Calculated properties

zinc-blende cadmium(II) sulfide, Pb_Cd | r2SCAN with HSE06 band edges (remark: such peaks were too low in GaN) | PL band maximum ħω_max for radiative capture of a CBM electron in charge state +1: 0.84 eV
gaseous Hf(OMe)4(thf), name: tetramethoxo(tetrahydrofuran)hafnium | binary-encounter-Bethe (BEB) theory on Hartree-Fock orbitals with an ωB97M-V threshold (remark: not checked against measurements) | total ionization cross section at an incident electron energy of 70 eV: 32.2 Å² | total ionization cross section at an incident electron energy of 100 eV: 32.2 Å² | total ionization cross section at an incident electron energy of 200 eV: 26.6 Å² | total ionization cross section at an incident electron energy of 500 eV: 16.1 Å² | total ionization cross section at an incident electron energy of 1000 eV: 9.85 Å²
aluminum nitride (AlN) (P6_3mc), Ca substituting for Al at a mixed (a+c) threading dislocation, b = (1/3)⟨11-23⟩, u = [0001], gliding on (1-100), lowest-energy core of those found, linear defect density 1/(10.0 Å) | r2SCAN (remark: this method missed its lab check in Si; may not be converged with the cell's size) | defect–dislocation interaction energy at defect charge q = -1, with attraction counted as positive: 2.92 eV | defect–dislocation interaction energy at defect charge q = +1, with attraction counted as positive: 4.50 eV | defect–dislocation interaction energy at defect charge q = 0, with attraction counted as positive: 3.71 eV
β-Si3N4(0001) with surface densities of 6.0 nm⁻² for NH2 and 6.0 nm⁻² for NH, band of the antisymmetric deformation of CH3 bonded to C (mixed with the antisymmetric deformation of CH3 bonded to N; 12 modes per cell) at the reacting site after the step N-H* + Mo(NtBu)2(NMe2)2 → N-Mo(NtBu)2(NMe2)* + HNMe2, cell area 1.5 nm² | PBEsol (remark: not checked against measurements; the product may have lower forms) | IR intensity per cell from the dynamic dipole normal to the surface: 9.2 km/mol